Calculated properties

At the r²SCAN+rVV10 level, the removal of one surface atom as WI4(g) on I adsorbed on clean W(110), coverage 4.7 nm⁻² (A = 0.85 nm² per surface cell) (remark: not checked against measurements; an upper bound) shows a removal energy at the easiest site found, with any ligands taken from the surface of 12.32 eV.
At the RPBE on r²SCAN geometries level, Mn dissolved in ZrB<sub>2</sub> [P6/mmm] (chemical potentials bounded by the elemental phases or spontaneous vacancy formation, competing compounds not considered) (remark: the same calculation in r2SCAN missed its lab check; may not be converged with the cell's size; this route is in doubt) shows an equilibrium activation energy for diffusion by the Zr vacancy mechanism, relative to its most stable site (Zr-rich limit) of 9.82 eV and an activation energy for Zr-vacancy-mediated diffusion at equilibrium under B-rich conditions, referenced to the most stable site of 6.83 eV.
At the HSE06 hybrid DFT level, a Fe-for-B substitution (FeB) in BN [F-43m] (charge 0, spin 5/2, about Td symmetry, nucleus: N with 3 B at 1.53 Å and 1 Fe at 1.81 Å, 1.81 Å from the atom with the most spin, mean of 4 alike) shows an a<sub>iso</sub>(¹⁴N) of 2.12 MHz, a ¹⁴N anisotropic hyperfine constant b (A∥ = a + 2b) of 1.75 MHz, a ¹⁴N quadrupole coupling constant e²qQ/h of -1.68 MHz, an EFG asymmetry parameter η of 0.00, a Voronoi spin population of the atom of 0.175 electrons and a s contribution to the site's PAW-sphere spin magnetisation of 0.005 electrons.
According to LAK on r²SCAN geometries, an O vacancy with one H 2.4 Å away (charge 0; as H on metal; the missing O was bonded to 2 In and 2 Zn; the metals nearest to the vacant site are In at 1.8 Å, In at 2.0 Å, In at 2.5 Å, Zn at 2.5 Å and Zn at 2.8 Å) in amorphous 5:1:6 indium-gallium-zinc oxide (remark: not checked against measurements; a learned potential made the glass; it may ionize in a larger cell; this form is never the stable one in HSE06) has a standard deviation of the full EPR spectrum due to In, Ga and H hyperfine splittings of 280.6 mT, a square root of the second central moment of the full EPR spectrum due to In, Ga and H hyperfine interactions without the nucleus contributing most of 76.2 mT and a spin PR (fraction of the ~160-atom supercell) of 0.067.
According to PBEsol on r²SCAN geometries, Sn on Ti's site in TiTaN2 [I41/amd] (an ordered alloy) (remark: not checked against measurements) has a defect formation energy of dissolved Sn, chemical potentials fixed by bulk Sn and bulk Ti of 6.87 eV.
At the rev-vdW-DF2//r²SCAN+rVV10 level, the removal of one surface atom as Nb(g) on N adsorbed on clean Nb(110), coverage 19.6 nm⁻² (A = 0.92 nm² per surface cell) (remark: not checked against measurements; an upper bound) shows a removal energy at the easiest site found, with any ligands taken from the surface of 8.26 eV.
At the HSE06 hybrid DFT level, interstitial H near the interface of SiO2 on relaxed Si0.25Ge0.75(001) (depth 0.6 Å in Si<sub>0.25</sub>Ge<sub>0.75</sub> (interface 2), 2-fold Si coordination for q = +1, 1-fold for q = -1) (remark: one site in one model; shallow levels aren't counted; its rebonding leaves an atom further out short of a bond) shows an energetically favoured charge state with E<sub>F</sub> at the top of the Si<sub>0.25</sub>Ge<sub>0.75</sub> valence band of 1 e and a q (E<sub>F</sub> at Si<sub>0.25</sub>Ge<sub>0.75</sub> CBM) of -1 e.
At the r²SCAN+rVV10 level, the band of the in-plane vibration of H bonded to three Mo (the lower in wavenumber of 2 such; one mode per cell) at the reacting site after the step SiHMe3 → SiMe3* + H* on clean (110) surface of molybdenum (A<sub>cell</sub> = 1.1 nm²) (remark: not checked against measurements; the product may have lower forms) shows an out-of-plane IR intensity per cell of 0.0 km/mol.
According to r²SCAN+rVV10//rev-vdW-DF2, SiF on Si-terminated tetragonal WSi<sub>2</sub>(112) with 16.9 preadsorbed Si atoms/nm² (lateral cell area: 1.24 nm²) (remark: the same calculation in rev-vdW-DF2 missed its lab check on clean surfaces; the surface itself rearranges; the layer rearranges into a lower form than its reference) has an E<sub>f</sub> [HF(g)/SiH<sub>4</sub>(g)/H<sub>2</sub>(g) reference] of -2.10 eV and an E<sub>ads</sub> − E<sub>ads</sub>(clean surface), positive if weaker of -0.71 eV.
According to LAK on r²SCAN geometries, an In atom (with a share of the trapped electrons; neighbours O at 2.15, 2.24, 2.32 and 2.33 Å; nearest metal Zn at 2.67 Å; 1.89 Å from the defect) at an O vacancy with one H 3.7 Å away (charge -1; as H on metal; the missing O was bonded to 2 Ga and 1 Zn; the metals nearest to the vacant site are Zn at 1.4 Å, In at 1.9 Å, Zn at 2.3 Å, Ga at 3.0 Å and Zn at 3.3 Å) in amorphous 1:1:2 indium-gallium-zinc oxide (remark: such values missed their lab check, which had only other elements; a learned potential made the glass; metals trap two of the electrons, and in HSE06 such forms are almost never as stable as charge +1) has a C_Q(¹¹⁵In) of -425 MHz and an EFG asymmetry parameter η of 0.38.
According to r²SCAN+rVV10 on rev-vdW-DF2 geometries, an ordered monolayer of the amine C4H11N (R-NH2 → RNH2*, R = butyl) on (111) face of bare gold (Γ = 4.58 molecules nm⁻², 1/cell) (remark: not checked against measurements; without the herringbone reconstruction) has a reaction energy per molecule relative to the uncoated surface and gas-phase molecules (negative = favorable) of -0.81 eV and a φ (uncoated substrate) of 5.25 eV.
At the r²SCAN+rVV10 level, the band of the Hf-O stretch of OH bonded to Hf and O (mixed with the skeletal bend at O bonded to Hf and O; one mode per cell) at the reacting site after the step O-HfCl3* + H2O2 → O-HfCl2(OOH)* + HCl (earlier: HfCl4 binds at O-H and loses Cl as HCl) on α-cristobalite SiO<sub>2</sub>(101) surface with 4.9 single silanol groups per nm² (A<sub>cell</sub> = 1.6 nm²) (remark: the product may have lower forms; less sure, as it couples to atoms that were held) shows a proportion of the band due to the named motion of 47 %.
According to r2SCAN meta-GGA, an O atom (bonded to 2 Ga and 1 Zn; 2.61 Å from the defect) at interstitial H (charge -1; as a hydroxyl; nearest metals Ga at 2.3 Å, Zn at 2.4 Å, Zn at 2.7 Å, In at 2.8 Å and Ga at 2.8 Å) in amorphous In-Ga-Zn oxide (In:Ga:Zn = 1:3:2) (remark: not checked against measurements; a learned potential made the glass; metals trap two of the electrons, and in HSE06 such forms are almost never as stable as charge +1; includes a lasting rearrangement of the glass; without the cell's charged background, about 0.2 eV higher per unit of positive charge; with the core hole its sign may differ) has a ΔE<sub>B</sub>(O 1s, initial state) with respect to the pristine-film O average of 0.09 eV and a ΔE<sub>B</sub>(O 1s, initial state) with respect to the same site in the defect-free cell of 0.11 eV.
According to rev-vdW-DF2//r²SCAN+rVV10, the reaction H* + H* → H2(g) (recombinative desorption) at two top atoms that face each other across a trough (Si-H and Si-H) on hydrogen-terminated Si(110) surface (lateral cell area of 1.25 nm²) (remark: not checked against measurements) has a reaction energy with products at infinite separation of 2.23 eV, a reaction energy to the adsorbed products, before desorption of 2.20 eV and a product desorption energy of 0.03 eV.
At the DD-r²SCAN level, a Fe-for-Ge substitution (FeGe) in rutile GeO<sub>2</sub> (total magnetic moment 2 μB for q = 0 and 3 μB for q = -1, metastable configuration at q = -1) (remark: a lower electronic state was found; such values missed their lab check) shows an E<sub>em</sub>^vert (e⁻ capture, initial q = 0) of 1.68 eV, a vertical electron photoionization energy of the defect in charge state -1 of 3.98 eV, a vertical emission energy for radiative capture of a hole by the defect in charge state -1 of 1.02 eV and a vertical absorption energy for exciting a valence band electron to the defect at charge 0 of 3.32 eV.
At the LAK on r²SCAN geometries level, a Zn atom (bonded to 4 O; 2.32 Å from the defect) at an O vacancy holding one H (charge +1; as H on metal; the missing O was bonded to 2 In and 2 Zn; nearest metals Zn at 1.9 Å, In at 2.1 Å, In at 2.2 Å, Zn at 2.3 Å and Zn at 3.0 Å) in non-crystalline In-Zn oxide of metal composition In:Zn = 1:1 (remark: such values missed their lab check; a learned potential made the glass) shows a C_Q (e²qQ/h) of ⁶⁷Zn of -18.2 MHz.
At the r2SCAN meta-GGA level, vacancy-mediated Cd diffusion in RhSi [Pnma] (substitutional on the Si site, paired with a Si vacancy, b < a < c setting, chemical potentials limited by the elemental phases or spontaneous vacancy formation, competing compounds neglected) (remark: this method missed its lab check; diffusion in real samples may be far faster) shows an activation energy of diffusion with equilibrium vacancies, Rh-rich of 2.04 eV and an activation energy of diffusion with equilibrium vacancies, Si-rich of 3.73 eV.
According to r²SCAN+rVV10, the reaction Cl* + H* → HCl(g) (recombinative desorption) at two bonded surface atoms (In-Cl and As-H) on otherwise clean (110)-oriented InAs surface (lateral cell area of 1.57 nm²) has a transition-state interatomic distance of the Cl–H bond made in the reaction of 1.67 Å, a TS bond length of the As–H bond that is cleaved of 1.74 Å, a TS bond length of the In–Cl bond that is cleaved of 2.63 Å and a lower bound on ν‡ (imaginary mode, absolute value) of 655 1/cm.
At the HSE06+D3(BJ)//r²SCAN+rVV10 level, a 4-atom Bi cluster on the bare GaN(10-10) surface (unreacted adsorbed state) (remark: the same calculation in r2SCAN+rVV10 missed its lab check) shows a heaped or upright minus flat-lying energy difference of 1.16 eV.
At the r²SCAN ΔSCF on r²SCAN+rVV10 geometries level, an O atom (bonded to Ti of the surface; accepting an H bond from N) of reacted O3 (split into HO2 (with H from the slab, on Ti) and O (on Ti)) on NH-terminated TiN(111) (1 ML of NH on the sites of the next N layer) (surface coverage 1.08 nm⁻²) (remark: not checked against measurements; an idealized termination; other products may be lower) shows an O 1s XPS BE shift (ref. O bonded to O in O<sub>3</sub> gas, adsorbate-free surface WF added) of -10.61 eV, an initial-state term of ΔE<sub>B</sub>(O 1s) relative to O bonded to O in gaseous O<sub>3</sub> (adsorbate-free work function φ added to the surface E<sub>B</sub>) of -6.86 eV and a final-state contribution ΔE<sub>final</sub> to the O 1s BE shift from O bonded to a neighboring O in gaseous O<sub>3</sub> (vacuum-referenced by adding the adsorbate-free surface's work function) of -3.75 eV.
According to ωB97M-V/SMD//B3LYP-D4, rupture of the Si–O linkage of Si(CH<sub>2</sub>Cl)(CH<sub>3</sub>)<sub>2</sub>–OSiH<sub>3</sub> by aqueous HF accompanied by H<sub>3</sub>O⁺, as a cluster model of a silylated oxide or low-k film (1 M pre-complexed etchant, +3 explicit H2O, direct reaction, no adduct formed) (remark: this method missed its lab check) has an electronic energy of the reactant complex relative to the isolated reactants of -28.7 kJ/mol, a ΔE(TS) from separated reactants, Si–F formation, Si–O cleavage, 3 H transfers of 20.4 kJ/mol and a product complex (PC) electronic energy relative to infinitely separated reactants of -42.2 kJ/mol.
According to r²SCAN-D4//ωB97X-D3(BJ), the gas-phase protolysis Nb(OH)2Cl3 + H2O → Nb(OH)3Cl2 + HCl (remark: the same calculation in ωB97M-V missed its lab check on transition metals' reaction enthalpies) has a ΔH<sub>r</sub>(T = 298 K) of 4.2 kJ/mol.
At the RPBE on r²SCAN geometries level, vacancy-mediated Be diffusion in TiSi<sub>2</sub> [Fddd] (substitutional on the Si site, paired with V_Si, lattice parameters a < b < c) (remark: not checked against measurements; activation energies built on it missed their lab check) shows a 3D migration barrier of 0.67 eV and a highest saddle-point energy for solute jumps, relative to the most stable solute–vacancy pair of 0.67 eV.
At the HSE06 + a hydrogenic model with r²SCAN's band mass level, a Ca-for-Bi substitution (CaBi) in BiSbTe<sub>3</sub> [P2/m] (ordered alloy) (remark: an unsure finite-size correction; spin-orbit coupling matters here, and is left out; this method missed its lab check) shows a (0/1-) thermodynamic transition level above the valence band edge of 0.00 eV and a (0/1-) thermodynamic transition level below the conduction band edge of 0.63 eV.